- TiMnGe (P-62m), double counting: fixed, bands: r2scan, kelvin: 600: r²SCAN+DMFT at 600 K with a fixed double counting, paramagnetic, with an assumed rate for phonons (remark: with mostly assumed scattering) DMFT resistivity in the paramagnetic state at 600 K 192 μΩ-cm, S(600 K) from paramagnetic DMFT -16 uV/K
- SrLaRhRuO₆ (Pm, no. 6), double counting: following, bands: r2scan, kelvin: 600: r²SCAN+DMFT at 600 K, paramagnetic, with an assumed rate for phonons DMFT resistivity in the paramagnetic state at 600 K 6992 μΩ-cm, S(600 K) from paramagnetic DMFT 19 uV/K
- MnNi₂Al₃ (P-3m1, no. 164), j: 0.93, double counting: fixed, bands: r2scan, kelvin: 600: r²SCAN+DMFT at 600 K with J = 0.93 eV and a fixed double counting, paramagnetic, with an assumed rate for phonons DMFT resistivity in the paramagnetic state at 600 K 151 μΩ-cm, S(600 K) from paramagnetic DMFT -12 uV/K
- Fe3Ni3B2 (P21): r²SCAN+DMFT at 600 K with a fixed double counting, paramagnetic, with an assumed rate for phonons DMFT resistivity in the paramagnetic state at 600 K 134 μΩ-cm, S(600 K) from paramagnetic DMFT -6 uV/K
- LiV₂O₄ (Fd-3m, no. 227), double counting: following, bands: r2scan, kelvin: 600: r²SCAN+DMFT at 600 K, paramagnetic, with an assumed rate for phonons DMFT resistivity in the paramagnetic state at 600 K 367 μΩ-cm
- LiBa4CrRe2O12 (R-3m), double counting: following, bands: r2scan, kelvin: 600: r²SCAN+DMFT at 600 K, paramagnetic, with an assumed rate for phonons (remark: with mostly assumed scattering) DMFT resistivity in the paramagnetic state at 600 K 316 μΩ-cm, S(600 K) from paramagnetic DMFT -27 uV/K
- Fe3Rh2Ir3 (P4/mmm), double counting: fixed, bands: r2scan, kelvin: 600: r²SCAN+DMFT at 600 K with a fixed double counting, paramagnetic, with an assumed rate for phonons DMFT resistivity in the paramagnetic state at 600 K 29 μΩ-cm, S(600 K) from paramagnetic DMFT 0.0 uV/K
- ScFe (Pm-3m, no. 221), u: 6.2, double counting: fixed, bands: r2scan, kelvin: 600: r²SCAN+DMFT at 600 K with U = 6.2 eV and a fixed double counting, paramagnetic, with an assumed rate for phonons (remark: with mostly assumed scattering) DMFT resistivity in the paramagnetic state at 600 K 36 μΩ-cm